First-principles data

Pd3Zn (#194), (0001) surface plane, 9.0 Å film / LDA (remark: doubtful: it includes the strain energy of another functional's geometry) / surface energy 1.73 J m⁻²
matlockite (ClFPb), (1 0 0) surface plane, 8.1 Å film / LDA (remark: doubtful: it includes the strain energy of another functional's geometry) / surface energy 0.42 J m⁻²
Y2In (P63/mmc), (10-10) surface, 18.5 Å film / PET-OMat-S (machine-learned potential) / surface energy 1.01 J m⁻²
AuBe (#198), (0 0 1) surface plane, 7.0 Å film / PET-MAD-S 1.6 (machine-learned potential) / surface energy 1.21 J m⁻²
theta-Al2Cu (#140), (1 0 1) surface plane, 7.6 Å film / PBEsol (remark: doubtful: it includes the strain energy of another functional's geometry) / surface energy 1.47 J m⁻²
Mo2NiB2 (Immm), (010) surface, 6.7 Å film / PBEsol (remark: doubtful: it includes the strain energy of another functional's geometry) / surface energy 3.55 J m⁻²
CaF2-type CoSi2, (1 1 0) surface plane, 5.6 Å film / r2SCAN (remark: doubtful: it includes the strain energy of another functional's geometry) / surface energy 1.92 J m⁻²
zinc-blende AsGa (#216), (1 1 0) surface plane, 8.1 Å film / SevenNet-l3i5 (machine-learned potential) / surface energy 0.55 J m⁻² [lab value: surface energy 0.87 J/m² ((110) face, fracture energy, fracture experiments)]